Simulation summary

* amorphous Ga-Zn oxide (Ga:Zn = 2:1), Ga atom (bonded to 4 O; 3.06 Å from the defect) at an O vacancy holding one H (charge +1; as H on metal; the missing O was bonded to 2 Ga and 1 Zn; nearest metals Ga at 1.6 Å, Zn at 2.4 Å, Ga at 2.4 Å, Ga at 3.1 Å and Ga at 3.1 Å): r2SCAN (remark: such values missed their lab check; a learned potential made the glass) ⁷¹Ga C_Q 9.8 MHz, quadrupolar asymmetry parameter ηQ 0.66
* Ni(PF3)4* → Ni(PF3)3* + PF3* on Al-terminated Ni2Al3(10-11): harmonic transition-state theory on rev-vdW-DF2 (remark: this method missed its lab check on barriers; an adsorbate has partly split; only an estimate, as no saddle converged) log10 of the backward rate constant in site⁻¹ s⁻¹ at 300 °C and unit coverages -14.2
* zinc-blende ZnS (F-43m), Ir on Zn's site: HSE06 zero-phonon line for electron capture in charge state +1 2.44 eV, reorganization energy for electron capture by the q = +1 defect 0.38 eV, mean phonon energy of the q → q − 1 electron-capture transition with q = +1 38 meV, S (Huang–Rhys, lower bound) for e⁻ capture at q = +1 9.9, classical ΔEb for nonradiative electron capture at charge +1 2.80 eV, photoluminescence peak energy for radiative recombination of a conduction-band electron with the defect in charge state +1 2.06 eV
* amorphous In-Zn oxide (In:Zn = 1:2), O atom (neighbours Zn at 1.84 Å (which has 3 O), Zn at 1.89 Å (4 O), In at 2.02 Å (5 O); 3.56 Å from the defect) at an O vacancy (charge 0; the missing O was bonded to 1 In and 3 Zn; nearest metals Zn at 1.7 Å, In at 2.4 Å, Zn at 2.4 Å, Zn at 2.7 Å and Zn at 3.0 Å): LAK on r2SCAN geometries (remark: such values missed their lab check; a learned potential made the glass) ¹⁷O C_Q 3.60 MHz, quadrupolar asymmetry parameter ηQ 0.78
* m-zirconium dioxide, lanthanum atom occupying a zirconium lattice site neighboring a silicon atom occupying a zirconium lattice site, charge 0, spin 1/2, about C1 symmetry, nucleus: Si with 4 O at 1.63 to 1.69 Å, part of the defect, 3.07 Å from the atom with the most spin: PBEsol on HSE06 geometries (remark: a lower, rearranged state exists; the isotropic part lacks core polarization) isotropic HFCC of ²⁹Si 9.34 MHz, ²⁹Si dipolar hyperfine coupling T (A∥ = a_iso + 2T) -0.46 MHz
* gas-phase dissociative ionization e⁻ + VCp(OH) → VCp⁺ + OH + 2 e⁻: PBE0-D3(BJ)//ωB97X-D3(BJ) (remark: not checked against measurements) reaction threshold energy from thermochemistry at 0 K 10.93 eV
* rock salt AlN with Fe on 16.7% of the cation sites, stress-free, one quasi-random Al40Fe8N48 cell: HSE06 on r2SCAN+rVV10 geometries (remark: the same calculation in r2SCAN+rVV10 missed its lab check; an electronic state is unsure; a structure has almost no gap, so the k-mesh may be too coarse) energy difference from the wurtzite phase, E − E_wurtzite 302.3 meV per formula unit
* amorphous Hf2Si2O5N2, reaction Si-O + H2 → Si-H + H-O of one molecule with one Si-O bond, mean over 3 typical bonds: r2SCAN+rVV10 (remark: barely checked against measurements; a learned potential made the glass; probably about 0.2 eV too low, to judge by coupled cluster on molecules; the search is unsure in glasses with a metal; at some sites the attacked bond doesn't fully break; the search may have missed a lower form; at some sites a higher saddle may lie on the way) saddle-point energy (isolated molecule + pristine glass taken as zero) 2.58 eV, activation barrier ΔE‡ referenced to the molecule's most stable precursor state at the bond 2.45 eV
* the reaction AlH3(N(CH3)3)* → AlH3* + N(CH3)3* on Al-terminated θ-CuAl2(001) precovered with 1.1 hfac per nm², 1.83 nm² cell, hfac: hexafluoroacetylacetonate: RPBE//rev-vdW-DF2 (remark: the saddle has no imaginary mode on a rigid slab; the clean surface's cell may differ in width) difference in gas-referenced transition-state energy between the covered and clean surfaces (covered − clean) 0.32 eV
* amorphous In-Ga-Zn-O (In:Ga:Zn = 4:1:1), O atom (neighbours Ga at 1.83 Å (which has 4 O), In at 2.06 Å (5 O), In at 2.11 Å (5 O); 2.66 Å from the defect) at an O vacancy (charge +2; the missing O was bonded to 2 In and 1 Ga; nearest metals In at 2.3 Å, Ga at 2.6 Å, In at 2.8 Å, Zn at 3.0 Å and In at 3.8 Å): r2SCAN (remark: not checked against measurements; a learned potential made the glass; without the cell's charged background, about 0.2 eV higher per unit of positive charge; with the core hole its sign may differ) ΔEB(O 1s, initial state) with respect to the pristine-film O average 0.08 eV, defect-induced initial-state shift in the O 1s binding energy of the same atom 0.63 eV
* amorphous InGaZnO4 with a surface OH density of 6.9 nm⁻², O atom (in C3H7AlO; bonded to C and Al, and to Ga of the surface) of the adsorbed product of the step O-H* + O-AlMe(OiPr)* → (O)2Al(OiPr)* + CH4 (earlier: AlMe2(OiPr) monomer binds at O-H and loses Me as CH4), adsorbed at an areal density of 0.86/nm²: HSE06 ΔSCF on r2SCAN+rVV10 geometries (remark: its lab check passed, but had no case like this; one small patch, and a learned potential made the glass; the surface is metastable, as it has a lower form; the product may have lower forms) EB(O 1s) (adsorbate-free surface E_vac = 0, calibrated to one experimental line) 536.98 eV, O 1s binding energy shift relative to the substrate peak 2.45 eV
* amorphous Ga2O3 (a-Ga2O3), O atom (neighbours Ga at 1.79 Å (which has 4 O), Ga at 1.87 Å (5 O), Ga at 2.02 Å (4 O); 2.72 Å from the defect) at an O vacancy holding one H (charge 0; as H on metal; the missing O was bonded to 3 Ga; nearest metals Ga at 1.5 Å, Ga at 1.7 Å, Ga at 2.7 Å, Ga at 2.8 Å and Ga at 3.4 Å): LAK on r2SCAN geometries (remark: not checked against measurements; a learned potential made the glass; this form is never the stable one in HSE06) one-third of the trace of the ¹⁷O hyperfine tensor -52.7 MHz, ¹⁷O hyperfine tensor eigenvalue closest to zero -43.6 MHz, intermediate-magnitude principal component of the oxygen-17 hyperfine interaction -43.8 MHz, ¹⁷O hyperfine principal value (largest in magnitude) -70.9 MHz
* CF4 on the bare AlN(10-10) surface, undissociated, 1.08 molecules/nm²: r2SCAN+rVV10 net Bader charge of the adsorbate -0.05 e, adsorption-induced vacuum level shift -0.50 eV
* HfSSe (S-Hf-Se from the bottom) on HfSe2 bilayer as its top layer slides from the AbC AbC into the AbC BcA stacking, stacking listed bottom to top, anions in uppercase, layers strained to a common in-plane lattice constant: rev-vdW-DF2 (remark: not checked against measurements) cell parameter a 3.703 Å, change in the electrostatic potential step (top vacuum minus bottom vacuum) -60.1 mV, switchable vertical polarization in 2D (half the absolute difference in areal dipole density between the two states) 0.266 pC/m
* amorphous In-Ga-Zn-O (In:Ga:Zn = 2:3:1), O atom (neighbours In at 2.17 Å (which has 5 O), In at 2.21 Å (6 O), In at 2.21 Å (5 O), In at 2.23 Å (6 O)), defect-free quenched configuration #7, spectral broadening 1 eV, measured ZnO peak used as the energy calibration standard: r2SCAN with a full core hole (remark: not checked against measurements; a learned potential made the glass) O K-edge absorption intensity at the top of peak 1 of 3 (as a cross section) 1.25 Mb, O K-edge XAS intensity at the top of peak 2 of 3 (as a cross section) 0.56 Mb, O K-edge NEXAFS cross section at the 3rd of 3 maxima 0.74 Mb
* 4H-silicon carbide (P6_3mc), interstitial silver atom, 4H polytype, charge 0, spin 1/2, about Cs symmetry, nucleus: Si with 3 C at 1.79 to 1.96 Å, 1 Ag at 2.15 Å and 3 Si at 2.44 to 2.55 Å, with the most spin: r2SCAN on HSE06 geometries (remark: this charge is never the stable one; the isotropic part lacks core polarization) isotropic HFCC of ²⁹Si -399 MHz, ²⁹Si dipolar hyperfine coupling T (A∥ = a_iso + 2T) -44.4 MHz